PtV2S6 (C2/m), at p = 3 GPa / HSE12s / computed electronic band gap 0.0 eV
Hf2V3Rh (R-3m) / vdW-DF2 / computed electronic band gap 0.0 eV